When NiCo$_2$Cu$_2$Al in Imm2, No. 44 is calculated with r2SCAN, the theoretical density is 7.917 g/cm³, the mean nearest-neighbour (NN) spacing is 2.356 Å, the lattice parameter a is 4.061 Å, the b-axis lattice constant is 4.828 Å, the unit-cell parameter c is 7.075 Å and the mean Ni-site bond distance (CN = 11) is 2.510 Å.